perovskite SrTiO3 supercell of 4 formula units with 1 Sr removed and 2 H added interstitially, clamped single-domain crystal at 0 K, lowest-energy atomic arrangement found, optimized at zero stress, space group Cm, referred to pseudocubic axes a ≤ b ≤ c | DFT-PBEsol (remark: the same calculation in r2SCAN+rVV10 missed its lab check; seems to include a switch that may be irreversible; the cell is polar, so this may be a frozen ferroelectric's response; omits the quantum motion that keeps real SrTiO3 non-polar) | dielectric constant along b between fields of ±1 MV/cm 259 | ΔPb at 1 MV/cm (stiffer polarity) 5.66 μC/cm2 | b-axis energy storage density (ESD) at 1 MV/cm in the stiffer sense 2.57 J/cm³ | ΔPb from 0 to 1 MV/cm (E ∥ b, softer sense) 40.03 μC/cm2 | energy storage density at 1 MV/cm along b, in the softer direction 3.30 J/cm³